[PBEsol] chalcopyrite AlCuS2, substitutional Fe on the Cu site (Fe(Cu)), 1 in 8: substitutional energy = 1.2 eV
[r²SCAN] Ba4Ta2O9 (space group P63/m), S substituting for O (5-fold site), 1 in 18: substitutional energy = 2.9 eV
[PET-OMat-S (machine-learned potential)] CaZrSi2O7 (space group C2), Ge substituting for Si, 1 in 6: substitutional energy = 3.5 eV
[HSE06] La2ScPd4Sb3 (space group C222), K substituting for La, 1 in 6: substitutional energy = 2.5 eV
[LDA] tetragonal GaCuTa4 (space group I422), substitutional Ni on the Cu site (Ni(Cu)), 1 in 4 (remark: doubtful: it includes the strain energy of another functional's geometry): substitutional energy = -0.7 eV
[PBEsol] monoclinic PtPd3Ge2 (space group C2/c), substitutional Sb on the Ge site (Sb(Ge)), 1 in 8: substitutional energy = 0.5 eV
[rev-vdW-DF2] trigonal IrLa6Te2 (space group P31m), substitutional Se on the Te site (Se(Te)), 1 in 6 (remark: doubtful: it includes the strain energy of another functional's geometry): substitutional energy = -0.4 eV
[MACE-MPA-0 (machine-learned potential)] cubic Al6CuAg (space group Fm-3m), substitutional Mn on the Cu site (Mn(Cu)), 1 in 4: substitutional energy = -0.4 eV
[MS2] tetragonal Al2TeSe4 (space group I4/m), substitutional P on the Se site (P(Se)), 1 in 16 (remark: doubtful: it includes the strain energy of another functional's geometry): substitutional energy = 1.9 eV
[rev-vdW-DF2] HfPd2Ag (space group P4/mmm), Zr substituting for Hf, 1 in 8 (remark: doubtful: it includes the strain energy of another functional's geometry): substitutional energy = 0.3 eV
[PBEsol] K2ScTlCl6 (space group R3), Ba substituting for K (site 1 of 2), 1 in 8: substitutional energy = -0.3 eV
[r²SCAN] K5PdO2I (space group P4/mmm), Ba substituting for K (14-fold site), 1 in 20 (remark: doubtful): substitutional energy = -0.6 eV